Simulation summary

1. Zn6Au2CuNb3 in Cmmm, uniaxial strain ∥ [010]: -2.4%: vdW-DF2 (remark: doubtful) energy relative to the unstrained structure 1.258 meV per atom
2. SrIn5 in P6/mmm: PET-OMAD-S (machine-learned potential) (remark: without LO-TO splitting) highest Γ-point phonon frequency 131 1/cm